[PBEsol on r²SCAN geometries] Zn-for-Ni substitution in amorphous Ni55W45, mean over sites (remark: not checked against measurements; a learned potential made the glass; some hops end in hardly any well; only 1 site gave a value; sites were chosen for an easy hop of the host's atom): vacancy exchange barrier with a neighboring Ni vacancy = 1.74 eV